In experiments on PbSiO3 (α), the formation enthalpy is -1147.1 kJ/mol (298 K). According to DFT-r2SCAN, monoclinic PbSiO$_{3}$ (Cm) (remark: doubtful: it includes the strain energy of another functional's geometry) has a formation energy of -2.01 eV/atom.
According to DFT (LDA), monoclinic ordered Si$_{0.5}$Ge$_{0.5}$O$_{2}$ (P2$_{1}$) has a formation energy of -2.34 eV/atom.
At the DFT-PBE level, cubic Cd$_{2}$HF$_{3}$ (Pn$\bar{3}$m) (remark: doubtful: it includes the strain energy of another functional's geometry) shows a formation energy of -1.48 eV/atom.
According to r²SCAN+rVV10, monoclinic ordered In$_{0.5}$Ga$_{0.5}$Se (Cm) (remark: doubtful: it relaxed to a cell whose proportions differ from the given one's by over 8%) has a formation energy of -0.59 eV/atom.
According to SCAN, monoclinic BaTeO$_{3}$ (P2$_{1}$/m) (remark: doubtful: it includes the strain energy of another functional's geometry) has a formation energy of -2.18 eV/atom.
According to DFT-PBEsol, a nanosheet of monoclinic TaWS$_{2}$Se$_{2}$ (Pm) (1 layer) (remark: doubtful: it includes the strain energy of another functional's geometry) has a formation energy of -0.85 eV/atom.
At the PET-OMat-S+D3(BJ) (machine-learned potential) level, defect chalcopyrite CdIn2Te4 (I-4) shows a formation energy of -0.32 eV/atom.
At the SevenNet-l3i5 (machine-learned potential) level, rhombohedral ordered PbS$_{0.25}$Se$_{0.25}$Te$_{0.5}$ (R3m) shows a formation energy of -0.48 eV/atom.
In experiments on CaZn5 (P6/mmm), the formation enthalpy is -138.1 kJ/mol (ξ). According to DFT-PBEsol, hexagonal CaZn$_{5}$ (P6/mmm) has a formation energy of -0.23 eV/atom.
At the MACE-MPA-0 (machine-learned potential) level, W2Ta2S3Te5 (P3m1) (remark: doubtful: it includes the strain energy of another functional's geometry) shows a formation energy of -0.41 eV/atom.
At the DFT (LDA) level, monoclinic CsCrAs$_{2}$Te$_{7}$ (C2) (remark: doubtful: it includes the strain energy of another functional's geometry) shows a formation energy of 0.01 eV/atom.
According to PBE+D3(BJ), monoclinic NbWS$_{2}$Se$_{2}$ (Cm) has a formation energy of -0.88 eV/atom.
According to optB88-vdW, monoclinic NiPt$_{3}$Ge$_{2}$Si$_{2}$ (Pm) has a formation energy of -0.45 eV/atom.
At the WC level, orthorhombic ordered PbTe$_{0.25}$S$_{0.5}$Se$_{0.25}$ (Pmmm) (remark: doubtful: it includes the strain energy of another functional's geometry) shows a formation energy of -0.45 eV/atom.
At the PBE+D3(BJ) level, a nanosheet of rhombohedral InTe (R3m) (1 layer) shows a formation energy of -0.19 eV/atom.
According to DFT-r2SCAN, Cu2Sb-type MnAlGe (P4/nmm) (remark: doubtful: it includes the strain energy of another functional's geometry) has a formation energy of -0.19 eV/atom.